Computed values

Within r2SCAN meta-GGA, an IrPt3Sb8(0001) slab in R-3 (11.2 Å thick layer) is found to have a mean nearest-neighbor separation of 2.670 Å, an extent of the slab's atomic coordinates along the surface normal of 9.671 Å and a shortest interatomic distance d_min of 2.642 Å.

Within HSE06 hybrid DFT, YAgS2 in P212121 is found to have a ΔEf of -1.55 eV atom⁻¹.

a BaTiS4(001) slab in C2/c (8.3 Å thick layer) was studied in GGA-PBEsol, where its electron affinity (EA) equals 3.89 eV.

a MgY2(001) slab in Cmcm (8.1 Å thick layer) was studied in PET-OMAD-S (machine-learned potential), where its surface energy equals 0.87 J m⁻².

Within r2SCAN meta-GGA, In3P2Sb in I-4m2 is found to have a highest phonon frequency at q = 0 for the cell used in the calculation of 314.9 cm^-1.

a Zr3Rh2AuAl3(10-10) slab in P-62m (6.3 Å thick layer) was studied in PBEsol+DMFT, where its calculated E_gap equals 0.00 eV.

Within r²SCAN+SOC, an Au_Cu center in Pd3CuGa2 in C2/c (1/4 substitution) is found to have a density of states within about 0.4 eV of the Fermi energy of 0.251 states/eV per atom.

a SnGeSi4(100) slab in I-4m2 (4.0 Å layer with hydrogen surface passivation) was studied in HSE06 hybrid DFT, where its calculated lowest direct band-gap energy E_dir equals 2.211 eV and its γ (relative to bulk and molecular H2) equals 0.160 J m⁻².